Relaxed structures from a DFT study of an In vacancy near the interface of Al2O3 on cation-terminated In0.5Ga0.5As(001)

They can include metastable forms and reference structures, such as a clean host or a free molecule. Learned potentials proposed many of the starting structures, and made any amorphous part.

A periodic cell (Al58As48Ga28H2In27O98, charge +4, net moment 1 μB), relaxed in r2SCAN:
261
Lattice="11.849 0 0 0 11.7451 0 0.4268 0.5867 31.418" pbc="T T T"
In 0.476 0.177 0.02
Ga 9.123 3.188 0.088
Ga 2.658 3.352 0.21
O 7.884 10.664 0.181
In 11.458 6.734 0.335
In 6.103 0.103 0.482
Ga 2.892 9.228 0.884
Ga 8.971 9.332 0.863
As 4.356 4.834 1.513
As 7.649 1.877 1.644
As 10.287 4.77 1.679
As 7.539 7.506 1.762
As 1.703 1.713 1.878
As 10.56 10.877 1.935
As 1.489 7.673 2.049
As 4.396 10.669 2.079
In 5.959 3.386 3.011
In 11.884 3.237 3.138
Ga 8.977 0.439 3.224
Ga 8.931 6.146 3.246
Ga 3.082 6.155 3.205
In 5.998 8.986 3.296
Ga 3.029 0.433 3.472
In 0.058 9.421 3.592
As 1.738 4.612 4.625
As 7.685 10.518 4.606
As 4.602 1.858 4.655
As 10.262 1.866 4.724
As 7.557 4.685 4.683
As 10.318 7.64 4.729
As 4.307 7.653 4.762
As 1.694 11.013 5.251
In 6.099 0.254 6.086
Ga 3.056 3.092 6.087
In 0.145 6.14 6.072
Ga 8.901 3.237 6.201
In 5.944 6.142 6.174
Ga 9.027 9.164 6.226
Ga 3.058 9.174 6.299
As 1.689 1.27 7.173
As 10.497 10.764 7.348
As 10.398 4.643 7.543
As 7.629 1.693 7.642
As 4.368 4.576 7.59
As 1.679 7.6 7.627
As 7.655 7.562 7.583
As 4.601 10.491 7.638
In 11.909 2.902 8.816
In 11.803 9.143 8.939
Ga 3.006 6.051 9.037
Ga 9.044 6.097 9.031
Ga 3.083 11.899 8.963
Ga 9.04 11.88 8.992
In 5.997 3.15 9.075
In 6.066 8.958 9.133
As 1.634 4.468 10.361
As 1.686 10.451 10.431
As 4.387 1.64 10.472
As 10.361 1.616 10.487
As 7.671 4.624 10.462
As 4.408 7.464 10.5
As 10.383 7.555 10.497
As 7.661 10.475 10.521
Ga 3.028 3.122 11.92
Ga 9.034 3.165 11.938
In 11.968 5.999 11.938
Ga 2.991 8.943 11.899
In 6.099 6.074 11.972
Ga 8.987 8.977 11.988
In 11.981 11.913 11.979
In 6.046 11.966 11.973
As 4.482 4.551 13.337
As 4.379 10.415 13.281
As 1.667 1.723 13.436
As 7.654 1.75 13.402
As 1.664 7.516 13.448
As 10.331 10.45 13.414
As 10.358 4.603 13.484
As 7.623 7.556 13.496
Ga 3.061 11.887 14.742
Ga 3.179 6.047 14.795
In 5.951 9.071 14.881
Ga 9.002 11.985 14.863
In 11.827 3.051 15.05
In 6.026 3.155 14.965
Ga 9.012 6.072 15.016
In 11.805 8.925 14.984
As 4.612 1.327 16.241
As 2.006 4.367 16.175
As 1.601 10.576 16.199
As 7.399 10.761 16.242
As 4.461 7.487 16.373
As 10.386 1.441 16.534
As 7.681 4.519 16.487
As 10.318 7.494 16.58
Ga 2.883 8.995 17.531
Ga 8.743 9.14 17.504
Ga 3.205 2.643 17.669
In 6.475 6.444 17.776
Ga 8.92 2.774 18.004
In 0.54 12.078 18.11
In 1.665 5.753 18.239
O 1.489 7.82 18.175
In 6.142 0.37 18.385
O 7.373 8.191 18.396
O 1.654 2.085 18.594
O 7.878 1.493 18.942
O 4.361 3.358 18.923
H 9.688 3.695 18.977
O 3.082 10.039 18.966
O 8.737 10.213 19.093
O 3.376 6.02 19.517
O 4.359 0.763 19.582
Al 0.907 8.381 19.722
O 5.841 10.365 19.72
O 0.81 4.642 19.781
Al 4.641 4.83 19.802
O 6.071 5.877 19.77
Al 7.265 9.325 19.792
O 11.283 9.282 19.813
O 11.679 11.731 20.002
Al 1.196 2.934 20.099
Al 10.146 10.698 20.147
Al 4.09 10.818 20.135
Al 4.426 2.259 20.632
O 11.879 7.096 20.653
Al 8.039 1.508 20.784
O 11.494 2.531 20.812
O 6.312 2.247 20.9
O 2.284 8.352 20.861
Al 3.143 6.868 21.047
O 9.6 0.545 21.117
O 2.651 2.941 21.096
O 7.207 8.237 21.213
Al 0.486 5.55 21.261
O 4.781 4.054 21.382
Al 6.243 6.731 21.364
O 8.597 3.138 21.507
Al 10.89 8.439 21.459
O 9.497 9.665 21.484
Al 11.443 0.878 21.668
O 3.226 10.647 21.769
Al 10.325 3.321 21.946
Al 6.775 3.709 21.94
O 7.372 11.96 21.947
O 2.168 5.68 21.97
O 4.601 6.954 21.971
O 4.344 1.197 22.19
O 10.96 4.966 22.205
O 1.278 0.956 22.395
O 6.963 5.466 22.367
Al 2.16 9.297 22.396
Al 3.095 4.101 22.458
O 9.838 7.453 22.516
O 0.333 9.149 22.498
Al 8.427 8.621 22.57
Al 6.014 1.093 22.669
Al 8.997 11.508 22.837
Al 2.894 12.104 22.841
O 10.873 11.488 23.058
O 11.042 2.351 23.244
O 6.546 2.718 23.38
Al 10.281 6.068 23.498
O 1.618 3.789 23.607
O 2.872 8.115 23.572
O 4.179 4.778 23.711
O 8.537 10.013 23.746
Al 1.079 2.091 23.806
Al 3.806 6.582 23.845
Al 11.846 10.294 23.844
O 7.577 7.731 23.886
O 8.856 1.21 23.967
O 1.84 10.38 24.034
Al 7.273 6.023 24.07
O 8.959 5.215 24.25
O 6.194 0.493 24.422
O 2.824 1.323 24.367
O 11.758 6.396 24.442
Al 7.357 1.813 24.642
Al 1.191 5.144 24.745
O 5.291 6.831 24.751
Al 10.335 1.712 24.907
Al 2.425 9.002 25.055
O 12.113 1.482 25.243
Al 8.177 8.975 25.163
O 11.042 9.602 25.248
Al 5.056 4.667 25.262
O 6.815 4.809 25.27
O 2.641 5.984 25.258
O 6.367 9.581 25.444
O 9.481 7.608 25.583
Al 8.559 4.178 25.724
Al 11.415 7.815 25.716
O 10.259 3.395 25.787
Al 3.706 1.488 25.902
Al 5.414 8.184 25.908
Al 6.088 11.257 25.897
O 4.641 3.051 25.996
O 7.848 2.558 26.113
O 1.266 8.356 26.191
O 3.741 8.782 26.188
O 9.764 0.538 26.297
O 1.054 4.343 26.327
O 4.582 11.838 26.583
Al 10.299 10.544 26.719
O 8.606 9.735 26.754
Al 0.749 1.093 26.859
O 4.543 5.386 26.926
Al 2.631 5.143 27.045
O 2.406 1.524 27.148
Al 11.43 3.718 27.103
O 11.158 6.631 27.085
Al 9.391 6.695 27.088
O 6.592 7.507 27.107
O 12.1 11.22 27.084
O 8.757 5.072 27.274
O 6.954 12.085 27.251
Al 8.472 1.297 27.385
Al 2.61 8.144 27.579
Al 4.873 3.694 27.762
O 11.578 2.128 27.9
O 1.933 6.502 27.995
Al 5.609 6.364 28.134
Al 7.64 8.867 28.085
O 3.114 3.847 28.248
O 10.832 9.489 28.245
O 4.177 7.615 28.402
Al 5.418 12.14 28.384
O 4.928 2.129 28.515
O 6.295 4.643 28.493
Al 12.126 6.27 28.481
O 8.877 7.491 28.516
O 6.074 9.75 28.508
O 8.875 2.693 28.577
Al 12.215 10.464 28.638
Al 8.042 4.245 28.723
O 11.758 4.555 28.706
O 1.961 9.565 28.699
Al 3.098 1.984 28.771
O 9.228 12.074 28.847
Al 10.514 1.495 29.221
O 3.716 11.938 29.189
Al 10.008 8.515 29.492
Al 5.182 8.597 29.458
O 8.445 9.524 29.594
O 11.465 7.234 29.744
O 11.734 11.832 29.738
O 6.171 7.141 29.765
Al 3.021 10.5 29.777
Al 8.071 11.189 29.819
O 6.512 12.057 29.881
O 1.756 2.189 29.973
Al 0.648 3.589 30.016
O 8.343 4.786 30.449
O 10.912 2.729 30.599
O 4.155 9.395 30.632
H 4.186 3.288 30.742
O 1.49 4.69 31.099
O 10.477 8.881 31.225
O 2.124 10.821 31.269
In 6.981 6.255 31.411

A periodic cell (Al58As48Ga28H2In27O98, charge +2, net moment 1 μB), relaxed in r2SCAN:
261
Lattice="11.849 0 0 0 11.7451 0 0.4268 0.5867 31.418" pbc="T T T"
In 0.474 0.09 0.014
Ga 9.167 3.132 0.088
O 8.015 10.625 0.141
Ga 2.696 3.317 0.174
In 11.49 6.63 0.288
In 6.256 0.075 0.461
Ga 2.928 9.165 0.845
Ga 9.079 9.287 0.875
As 4.433 4.73 1.478
As 7.75 1.823 1.702
As 10.315 4.707 1.678
As 7.591 7.477 1.723
As 1.647 1.692 1.79
As 1.576 7.523 1.91
As 4.49 10.612 1.981
As 10.692 10.757 1.982
Ga 3.351 0.689 3.061
In 6.009 3.323 3.056
Ga 3.141 6.06 3.123
Ga 9.11 0.347 3.241
In 0.081 3.232 3.183
Ga 8.945 6.104 3.229
In 6.084 8.964 3.283
In 0.311 9.234 3.582
As 1.712 4.677 4.624
As 7.685 10.555 4.619
As 7.598 4.639 4.693
As 4.383 7.558 4.663
As 10.35 7.618 4.663
As 10.374 1.801 4.84
As 4.538 1.863 4.751
As 11.912 0.209 6.006
In 6.058 0.208 6.122
Ga 2.973 3.207 6.127
In 11.907 6.107 6.106
Ga 9.011 9.096 6.108
In 6.008 6.111 6.182
Ga 8.914 3.226 6.261
Ga 3.095 8.832 6.281
As 1.491 1.67 7.513
As 4.322 10.546 7.525
As 10.382 10.699 7.537
As 4.348 4.652 7.621
As 10.294 4.711 7.635
As 7.591 7.677 7.598
As 7.542 1.737 7.653
As 1.595 7.553 7.663
Ga 2.942 0.238 9.033
Ga 8.955 0.335 9.106
In 5.956 3.224 9.131
In 11.843 3.201 9.102
Ga 3.026 6.11 9.119
Ga 8.936 6.197 9.083
In 5.941 9.092 9.083
In 11.896 9.143 9.076
As 4.32 1.722 10.498
As 1.62 4.676 10.535
As 7.587 4.721 10.54
As 10.312 7.638 10.534
As 7.588 10.559 10.508
As 10.31 1.733 10.607
As 4.39 7.578 10.553
As 1.632 10.564 10.558
In 6.005 0.318 11.988
Ga 2.99 3.218 11.988
Ga 8.949 3.261 12.026
Ga 2.986 9.042 11.977
Ga 8.921 9.064 12.013
In 11.907 0.264 12.107
In 6.019 6.158 12.088
In 11.905 6.164 12.062
As 4.38 10.517 13.337
As 1.629 1.834 13.488
As 7.581 1.826 13.465
As 4.379 4.652 13.461
As 10.335 4.667 13.534
As 1.637 7.651 13.532
As 10.275 10.49 13.488
As 7.63 7.612 13.56
Ga 3.06 0.285 14.745
Ga 8.958 0.312 14.88
Ga 3.031 6.128 14.925
In 5.971 9.163 14.9
In 5.938 3.208 15.015
In 11.909 3.245 15.118
Ga 8.999 6.09 15.068
In 11.781 9.002 15.071
As 1.596 10.71 16.192
As 4.491 1.465 16.327
As 7.45 10.781 16.304
As 4.486 7.569 16.361
As 10.353 1.589 16.478
As 7.628 4.556 16.512
As 1.764 4.722 16.487
As 10.371 7.442 16.682
Ga 2.896 9.066 17.399
Ga 8.756 9.127 17.494
Ga 3.074 2.912 17.626
In 6.409 6.46 17.794
In 0.423 0.492 18.015
Ga 8.873 2.825 18.002
O 1.522 8.02 18.139
In 6.093 0.398 18.3
In 0.517 6.197 18.33
O 7.372 8.181 18.378
O 1.621 2.131 18.568
O 7.866 1.496 18.922
O 4.351 3.335 18.927
H 9.643 3.731 18.996
O 2.83 10.031 19.073
O 8.764 10.172 19.114
O 3.386 6.027 19.499
O 4.345 0.708 19.588
Al 1.374 8.997 19.587
O 5.75 10.266 19.667
O 0.756 4.624 19.763
Al 4.596 4.84 19.777
O 6.088 5.836 19.78
Al 7.24 9.305 19.763
O 11.522 9.34 19.833
O 11.68 11.768 19.941
Al 1.177 2.953 20.068
Al 10.213 10.644 20.125
Al 4.059 10.792 20.14
O 11.82 6.957 20.462
Al 4.402 2.248 20.573
Al 8.046 1.473 20.75
O 11.492 2.501 20.811
O 6.305 2.201 20.894
O 2.297 8.321 20.938
Al 3.132 6.814 20.991
O 9.609 0.489 21.116
O 2.631 2.927 21.079
O 7.228 8.212 21.193
Al 0.497 5.512 21.25
Al 11.037 8.341 21.334
O 4.785 4.025 21.363
Al 6.235 6.713 21.355
O 9.618 9.542 21.408
O 8.601 3.096 21.495
Al 11.457 0.848 21.634
O 3.225 10.613 21.791
Al 10.33 3.286 21.939
Al 6.745 3.688 21.903
O 7.378 11.923 21.921
O 2.162 5.659 21.989
O 4.587 6.924 21.981
O 4.338 1.194 22.165
O 11 4.906 22.234
O 1.287 0.918 22.381
Al 3.108 4.075 22.429
O 6.965 5.438 22.354
O 9.935 7.391 22.471
Al 8.53 8.552 22.496
O 0.373 9.046 22.517
Al 2.192 9.24 22.466
Al 6.018 1.087 22.608
Al 9.013 11.489 22.809
Al 2.91 12.096 22.814
O 10.897 11.44 23.036
O 11.051 2.309 23.241
O 6.552 2.698 23.357
Al 10.321 6.026 23.489
O 1.649 3.74 23.605
O 2.92 8.087 23.631
O 4.201 4.739 23.693
O 8.59 9.96 23.676
Al 1.086 2.053 23.786
Al 3.854 6.55 23.796
O 7.645 7.682 23.836
Al 11.842 10.216 23.814
O 8.866 1.17 23.951
Al 7.309 5.982 24.043
O 1.829 10.321 24.067
O 8.991 5.17 24.239
O 6.2 0.462 24.382
O 2.839 1.271 24.357
O 11.796 6.35 24.445
Al 7.361 1.782 24.605
Al 1.233 5.099 24.728
O 5.329 6.792 24.732
Al 10.356 1.662 24.883
Al 8.218 8.929 25.1
Al 2.443 8.97 25.094
O 12.134 1.446 25.233
Al 5.08 4.629 25.237
O 11.061 9.541 25.239
O 6.842 4.77 25.251
O 2.683 5.927 25.262
O 6.397 9.534 25.4
O 9.511 7.551 25.562
Al 8.578 4.129 25.702
Al 11.445 7.756 25.705
O 10.274 3.338 25.778
Al 6.114 11.214 25.849
Al 3.738 1.437 25.877
Al 5.439 8.145 25.886
O 4.67 3.004 25.973
O 7.863 2.508 26.087
O 1.289 8.299 26.218
O 3.771 8.739 26.217
O 1.083 4.289 26.312
O 9.792 12.226 26.262
O 4.614 11.784 26.554
O 8.631 9.682 26.71
Al 10.324 10.489 26.695
Al 0.784 1.034 26.835
O 4.582 5.333 26.915
Al 2.666 5.086 27.023
O 2.441 1.465 27.129
Al 11.461 3.652 27.074
Al 9.416 6.634 27.06
O 11.18 6.561 27.064
O 6.606 7.464 27.093
O 12.13 11.163 27.066
O 6.986 12.027 27.214
Al 8.501 1.242 27.346
O 8.777 5.014 27.259
Al 2.639 8.074 27.589
Al 4.911 3.636 27.738
O 11.608 2.064 27.877
O 1.962 6.431 27.995
Al 7.667 8.819 28.043
Al 5.64 6.309 28.122
O 3.154 3.786 28.227
O 10.856 9.428 28.221
O 4.202 7.543 28.415
Al 5.468 12.073 28.362
O 4.973 2.068 28.489
O 6.327 4.587 28.486
Al 12.149 6.192 28.453
O 8.899 7.436 28.482
O 6.097 9.706 28.472
O 8.897 2.626 28.558
Al 0.39 10.401 28.617
Al 8.074 4.184 28.711
O 11.778 4.481 28.682
O 1.988 9.507 28.695
Al 3.137 1.924 28.751
O 9.273 12.007 28.793
Al 10.546 1.433 29.195
O 3.766 11.879 29.161
Al 5.225 8.546 29.434
Al 10.032 8.451 29.467
O 8.469 9.461 29.559
O 11.466 7.15 29.708
O 11.753 11.764 29.716
O 6.217 7.093 29.75
Al 3.059 10.451 29.752
Al 8.142 11.128 29.793
O 1.78 2.112 29.935
O 6.584 12.001 29.862
Al 0.683 3.514 29.984
O 8.381 4.718 30.44
O 10.943 2.661 30.58
O 4.204 9.354 30.6
H 4.193 3.194 30.714
O 1.522 4.641 31.045
O 10.531 8.821 31.192
O 2.169 10.773 31.243
In 7.023 6.207 31.401

A periodic cell (Al58As48Ga28H2In27O98, charge +3), relaxed in r2SCAN:
261
Lattice="11.849 0 0 0 11.7451 0 0.4268 0.5867 31.418" pbc="T T T"
In 6.525 5.474 0.042
Ga 9.089 3.045 0.123
O 7.519 10.376 0.076
Ga 2.585 3.348 0.211
In 11.661 6.206 0.231
In 6.082 0.097 0.386
Ga 8.798 9.043 0.362
Ga 2.898 9.191 0.827
As 4.342 4.694 1.529
As 10.349 10.748 1.592
As 7.634 1.759 1.691
As 10.243 4.587 1.724
As 7.521 7.354 1.683
As 1.587 1.669 1.769
As 1.621 7.412 1.79
As 4.419 10.606 2.022
In 11.514 8.849 2.796
Ga 3.291 0.687 3.068
In 5.931 3.265 3.078
Ga 9.032 0.271 3.185
In 11.868 3.145 3.219
Ga 3.116 6.044 3.208
Ga 8.867 6.02 3.216
In 6.074 8.927 3.21
As 1.682 4.608 4.622
As 7.651 10.498 4.591
As 7.555 4.563 4.692
As 10.275 7.527 4.651
As 4.392 7.562 4.684
As 10.336 1.692 4.829
As 4.482 1.809 4.78
As 11.91 0.148 6.001
In 6.067 0.178 6.112
In 0.086 6.081 6.085
Ga 8.987 9.085 6.099
Ga 2.947 3.173 6.161
In 6.01 6.07 6.188
Ga 8.914 3.172 6.252
Ga 3.291 8.72 6.49
As 1.459 1.623 7.516
As 10.377 10.663 7.534
As 4.335 4.626 7.63
As 10.294 4.695 7.602
As 7.595 7.646 7.596
As 4.378 10.55 7.598
As 7.535 1.708 7.655
As 1.59 7.532 7.677
Ga 2.925 0.222 9.068
Ga 8.953 0.31 9.11
In 5.95 3.201 9.137
In 11.827 3.184 9.097
Ga 3.018 6.074 9.143
Ga 8.941 6.166 9.08
In 5.984 9.059 9.135
In 11.888 9.125 9.099
As 4.315 1.707 10.508
As 1.608 4.645 10.541
As 7.586 4.699 10.537
As 10.31 7.607 10.538
As 7.609 10.544 10.536
As 10.305 1.715 10.606
As 4.389 7.551 10.562
As 1.625 10.539 10.577
In 6.005 0.303 12.002
Ga 2.99 3.203 12
Ga 8.946 3.244 12.032
Ga 2.991 9.021 11.993
Ga 8.934 9.041 12.032
In 11.903 0.255 12.119
In 6.024 6.136 12.098
In 11.906 6.145 12.074
As 4.381 10.502 13.346
As 1.629 1.822 13.494
As 7.581 1.814 13.472
As 4.38 4.638 13.468
As 10.332 4.65 13.539
As 1.636 7.636 13.539
As 10.279 10.477 13.499
As 7.629 7.598 13.569
Ga 3.062 0.275 14.751
Ga 8.962 0.303 14.889
Ga 3.036 6.12 14.931
In 5.974 9.154 14.913
In 5.939 3.199 15.022
In 11.912 3.237 15.126
Ga 8.996 6.075 15.073
In 11.787 8.996 15.083
As 1.597 10.708 16.198
As 4.491 1.46 16.332
As 7.454 10.776 16.315
As 4.484 7.565 16.371
As 10.357 1.583 16.483
As 7.626 4.553 16.519
As 1.764 4.721 16.489
As 10.363 7.44 16.685
Ga 2.893 9.064 17.408
Ga 8.757 9.129 17.516
Ga 3.081 2.918 17.626
In 6.418 6.468 17.796
In 0.434 0.499 18.023
Ga 8.88 2.827 18
O 1.512 8.023 18.145
In 6.097 0.405 18.303
In 0.494 6.207 18.314
O 7.372 8.187 18.401
O 1.629 2.141 18.574
O 7.873 1.501 18.925
O 4.361 3.348 18.925
H 9.654 3.733 18.99
O 2.817 10.04 19.075
O 8.764 10.175 19.138
O 3.421 6.052 19.493
O 4.346 0.721 19.586
Al 1.358 8.999 19.591
O 5.743 10.274 19.674
O 0.772 4.651 19.758
Al 4.617 4.854 19.77
O 6.113 5.844 19.787
Al 7.236 9.319 19.78
O 11.505 9.353 19.844
O 11.685 11.78 19.948
Al 1.186 2.977 20.066
Al 10.212 10.664 20.137
Al 4.051 10.806 20.134
O 11.825 6.987 20.477
Al 4.405 2.264 20.567
Al 8.058 1.484 20.75
O 11.5 2.524 20.806
O 6.313 2.204 20.897
O 2.303 8.339 20.938
Al 3.155 6.842 20.979
O 9.619 0.512 21.122
O 2.642 2.959 21.077
Al 0.521 5.541 21.244
O 7.239 8.236 21.221
O 4.809 4.042 21.358
Al 6.255 6.729 21.354
Al 11.034 8.367 21.35
O 8.607 3.116 21.489
O 9.621 9.593 21.459
Al 11.46 0.87 21.629
O 3.223 10.642 21.786
Al 10.337 3.309 21.928
Al 6.753 3.706 21.892
O 7.39 11.93 21.924
O 2.187 5.69 21.984
O 4.608 6.962 21.98
O 4.339 1.221 22.164
O 11.021 4.926 22.223
O 1.284 0.946 22.375
Al 3.129 4.104 22.425
O 6.996 5.458 22.354
O 9.927 7.414 22.484
Al 8.528 8.581 22.534
O 0.382 9.073 22.524
Al 2.2 9.27 22.456
Al 6.024 1.111 22.584
Al 9.024 11.485 22.811
Al 2.907 12.129 22.807
O 10.904 11.472 23.055
O 11.047 2.335 23.238
O 6.567 2.72 23.349
Al 10.356 6.042 23.473
O 1.655 3.771 23.596
O 2.939 8.129 23.627
O 4.226 4.791 23.672
O 8.594 9.978 23.729
Al 1.075 2.086 23.774
Al 3.871 6.596 23.765
Al 11.859 10.247 23.816
O 7.648 7.701 23.886
O 8.867 1.166 23.962
Al 7.399 5.98 24.026
O 1.845 10.365 24.061
O 9.043 5.174 24.245
O 2.826 1.332 24.34
O 6.185 0.486 24.363
O 11.825 6.393 24.422
Al 7.362 1.794 24.59
Al 1.241 5.127 24.708
O 5.305 6.81 24.783
Al 10.354 1.658 24.877
Al 2.474 9.02 25.084
O 12.13 1.472 25.23
Al 5.1 4.764 25.228
O 2.7 5.943 25.244
Al 8.242 8.944 25.159
O 11.079 9.554 25.237
O 6.874 4.816 25.254
O 6.419 9.576 25.48
O 9.531 7.563 25.602
Al 8.585 4.122 25.708
Al 11.488 7.787 25.698
O 10.265 3.327 25.772
Al 6.06 11.265 25.825
Al 3.699 1.561 25.854
Al 5.475 8.162 25.922
O 4.632 3.132 25.968
O 7.842 2.504 26.09
O 1.333 8.34 26.211
O 3.813 8.814 26.203
O 1.07 4.343 26.305
O 9.79 12.213 26.291
O 4.581 11.905 26.541
Al 10.374 10.484 26.71
Al 0.766 1.063 26.837
O 8.699 9.661 26.8
O 4.609 5.45 26.944
Al 2.693 5.151 26.966
O 11.253 6.557 27.026
O 12.156 11.176 27.043
O 2.406 1.573 27.113
Al 11.459 3.643 27.055
Al 9.497 6.597 27.067
O 6.686 7.53 27.161
O 6.922 12.029 27.213
O 8.811 5 27.271
Al 8.464 1.204 27.353
Al 2.707 8.159 27.589
Al 4.889 3.762 27.723
O 11.564 2.06 27.886
O 2.072 6.496 27.971
Al 7.9 8.707 28.137
O 3.123 3.893 28.206
Al 5.689 6.369 28.16
O 10.986 9.36 28.207
Al 5.393 0.554 28.306
Al 0.415 6.162 28.367
O 4.326 7.735 28.408
O 4.908 2.223 28.495
O 8.891 2.595 28.546
O 6.35 4.631 28.473
O 9.059 7.378 28.546
Al 0.452 10.418 28.592
Al 3.074 2.06 28.733
Al 8.079 4.161 28.711
O 11.768 4.49 28.651
O 2.062 9.57 28.674
O 9.118 11.948 28.838
O 6.564 9.687 28.878
O 3.722 11.987 29.119
Al 10.438 1.386 29.17
Al 10.303 8.338 29.516
Al 5.36 8.585 29.551
O 11.683 7.101 29.669
Al 3.105 10.53 29.738
Al 7.831 10.956 29.665
O 11.726 11.763 29.663
O 6.216 7.047 29.826
O 8.842 9.429 29.774
O 6.45 12.15 29.778
O 1.736 2.192 29.94
Al 0.57 3.522 29.984
O 8.339 4.651 30.458
O 10.872 2.634 30.571
O 4.274 9.467 30.599
H 4.076 3.331 30.673
O 1.387 4.709 31.053
O 2.165 10.804 31.211
O 10.673 8.544 31.319
In 0.853 0.685 31.387
